Calculated properties

[r2SCAN meta-GGA] surface Si vacancy on Si-terminated LaSi₂(101) (ThSi₂ structure), as-cleaved surface cell kept, top atoms shifted to the lowest minimum found (remark: not checked against measurements; this form of the face wouldn't be stable in equilibrium): effective formation energy at 300 °C relative to the stoichiometric bulk crystal = -0.01 eV
[r2SCAN meta-GGA] adatom of silicon on the Si-terminated (112) facet of the C11b phase of MoSi₂, as-cleaved surface cell kept, top atoms shifted to the lowest minimum found (remark: not checked against measurements; may depend on the cell's size; this form of the face wouldn't be stable in equilibrium; may not be converged with the cell's size): effective formation energy at 300 °C relative to the stoichiometric bulk crystal = 0.08 eV
[RPBE] the Si adatom on Pd-terminated Fe2P-type Pd2Si(11-20), ideal cut, lowest-energy termination (remark: not checked against measurements; this ideal face wouldn't be stable in equilibrium; the crystal distorts easily, so it may depend on the cell): effective formation energy at 300 °C relative to the stoichiometric bulk crystal = 0.22 eV